| formula | space group | system | theory | remark | result |
|---|---|---|---|---|---|
| diamond cubic Si | Fd-3m | In on Si's site next to interstitial O, net spin 0 μB at charge +1 and 1 μB at charge 0 | HISS | such values missed their lab check | emission FWHM at 0 K for electron capture in charge state +1 0.16 eV |
| 4H-SiC | P63mc | vacancy–arsenic complex (VSi–AsSi), one Si(h) and one Si(k) site, total magnetic moment 2 μB in charge state +1 and 3 μB in charge state 0, metastable configuration for charge +1 | HISS | the same atoms are lower as another defect; may be a broken-symmetry spin state; the spin is unsure; such values missed their lab check | emission FWHM at 0 K for electron capture in charge state +1 0.32 eV; PL band width W(0 K) for hole capture by the 0 state 0.37 eV |